Crystal  Space group  Case  Method  Remark  Result
Al6 Ir1 Si2  P-62m  (10-10) facet, 11.5 Å thick layer  PBEsol  -  N(E) within ~0.2 eV of E<sub>F</sub> 0.304 states/eV per atom
Cu8 P1  I4/mmm  (100) facet, 7.6 Å thick layer  vdW-DF2  -  N(E) within ~0.2 eV of E<sub>F</sub> 0.249 states/eV per atom
Ge1 Ni1 Zr1  P4/nmm  -  PBEsol  -  N(E) within ~0.2 eV of E<sub>F</sub> 0.519 states/eV per atom; Voigt–Reuss–Hill shear modulus 84.31 GPa; Hill-averaged Young's modulus 215.0 GPa; stiffness matrix element C11 248.1 GPa; stiffness matrix element C12 97.86 GPa; stiffness matrix element C13 114.4 GPa
AlB2-type hafnium diboride  -  (11-20) facet, 9.4 Å thick layer  LDA  -  N(E) within ~0.2 eV of E<sub>F</sub> 0.476 states/eV per atom
Ce1 Ni2 Si2  I4/mmm  -  HISS  -  N(E) within ~0.2 eV of E<sub>F</sub> 0.487 states/eV per atom
Mo1 N1 Nb1  P4/nmm  -  MVS  -  N(E) within ~0.2 eV of E<sub>F</sub> 0.291 states/eV per atom
Ag2 Ba1 Zn2  I4/mmm  (100) facet, 9.4 Å thick layer  HSE06  -  N(E) within ~0.2 eV of E<sub>F</sub> 0.380 states/eV per atom
As2 Ni7 Te1  I4/mmm  (100) facet, 5.7 Å thick layer  HSE06  -  N(E) within ~0.2 eV of E<sub>F</sub> 0.356 states/eV per atom
Al1 Pd1 Sr2  R3m  -  HSE03  -  N(E) within ~0.2 eV of E<sub>F</sub> 0.727 states/eV per atom; ⟨v<sub>F</sub>⟩ 4.634 10⁵ m/s
ScPt2In  -  (110) film, about 7 Å thick, with Sn for the outermost In  r2SCAN  doubtful  N(E) within ~0.2 eV of E<sub>F</sub> 0.404 states/eV per atom
MgCu5  C2/m  (100) surface, 7.8 Å film  HSE06  -  N(E) within ~0.2 eV of E<sub>F</sub> 0.235 states/eV per atom
Ag4 Au4 Pd1  I4/mmm  (001) facet, 4.0 Å thick layer  PBEsol  doubtful: the k-mesh, or the interpolation on it, may be too coarse  N(E) within ~0.2 eV of E<sub>F</sub> 0.337 states/eV per atom
Mn2Fe  C2/m  -  PBEsol  -  N(E) within ~0.2 eV of E<sub>F</sub> 1.130 states/eV per atom
Ca1 Ir1 La2  R-3m  (11-20) facet, 8.3 Å thick layer  BEEF-vdW  -  N(E) within ~0.2 eV of E<sub>F</sub> 1.193 states/eV per atom
Ba2Sr3Pd  Immm  (010) surface, 11.9 Å film  PBEsol  -  N(E) within ~0.2 eV of E<sub>F</sub> 1.010 states/eV per atom
Ba1 Sr1  Fd-3m  -  HSE06  -  N(E) within ~0.2 eV of E<sub>F</sub> 1.385 states/eV per atom; ⟨v<sub>F</sub>⟩ 2.741 10⁵ m/s
TaNiTe2  Pmna  sheet, 1 layer  HSE06+D3(BJ)  -  N(E) within ~0.2 eV of E<sub>F</sub> 0.393 states/eV per atom
Cu1 Rh5  C2/m  (100) facet, 11.9 Å thick layer  r2SCAN  -  N(E) within ~0.2 eV of E<sub>F</sub> 1.584 states/eV per atom
Co1 Ru1 Sc4  I422  (100) facet, 6.3 Å thick layer  r2SCAN  -  N(E) within ~0.2 eV of E<sub>F</sub> 0.910 states/eV per atom
Ta2Pd  Fmmm  -  HSE06  -  N(E) within ~0.2 eV of E<sub>F</sub> 0.645 states/eV per atom; ⟨v<sub>F</sub>⟩ 5.361 10⁵ m/s
Al2 Fe3 Si1  P6<sub>3</sub>/mmc  (10-10) facet, 8.3 Å thick layer  HISS  -  N(E) within ~0.2 eV of E<sub>F</sub> 0.234 states/eV per atom; spin polarisation in the vicinity of the Fermi level 4.69 %; highest spin moment of any atom 2.800 Bohr magnetons
Ag1 Sc1 Zn2  F-43m  (110) facet, 6.8 Å thick layer  HSE03  -  N(E) within ~0.2 eV of E<sub>F</sub> 0.461 states/eV per atom
USiSe  I4/mmm  (100) surface, 3.9 Å film  PBEsol  -  N(E) within ~0.2 eV of E<sub>F</sub> 2.295 states/eV per atom; spin polarisation in the vicinity of the Fermi level 82.80 %; highest spin moment of any atom 1.732 Bohr magnetons
Co1 Si1 Sr1  P4/nmm  (100) facet, 7.7 Å thick layer  r2SCAN+rVV10  -  N(E) within ~0.2 eV of E<sub>F</sub> 0.844 states/eV per atom